First-principles data

* Ni₂GeSi [P2₁, No. 4]: DFT (PBE) energy of formation -0.27 eV per atom
* SnCdSiGeO₇ [P1, No. 1]: MACE-MPA-0 (machine-learned potential) energy of formation -2.03 eV per atom
* hexagonal GaTe [P6₃/mmc, No. 194]: PBE+D3(BJ) energy of formation -0.31 eV per atom [expt.: GaTe (C2/m): formation enthalpy -78 kJ/mol (298 K, calorimetry)]
* Sn₂Cd₂AsP₃ [C2, No. 5]: DFT (PBE) energy of formation -0.12 eV per atom
* MoCoSi (molybdenum cobalt silicide) [F4̄3m, No. 216]: DFT (PBEsol) energy of formation -0.25 eV per atom
* SnSiGe2 [Pmn21]: DFT (r2SCAN) energy of formation 0.05 eV per atom
* InGaAl₂Sb₄ (indium gallium aluminum antimonide) [Cm, No. 8]: PET-MAD-S 1.6 (machine-learned potential) energy of formation -0.23 eV per atom
* Sr₆GaN₅ (strontium gallium nitride) [P6₃/mcm, No. 193]: SevenNet-0 (machine-learned potential) energy of formation -0.64 eV per atom